α-cristobalite SiO<sub>2</sub>(101) terminated by 4.9 non-geminal single silanol groups per nm², reaction O-Cu(dmap)* + H2O → O-Cu(OH)* + Hdmap (co-reactant's ligand exchange; following O-H* + Cu(dmap)2 → O-Cu(dmap)* + Hdmap; the grafted Cu is bonded to one O and one OH of the surface; dmap = 1-dimethylamino-2-propoxo), 1.63 nm² simulation cell / rev-vdW-DF2//r²SCAN+rVV10 (remark: r2SCAN+rVV10 missed its lab check on barriers; the reference surface relaxed to a lower form) / activation barrier (from the adsorbed state): 0.91 eV / transition-state energy (relative to the separated reactants): 0.21 eV / reverse barrier (from the adsorbed products): 0.36 eV / overall barrier (largest rise from any state to a later one, desorption included): 2.03 eV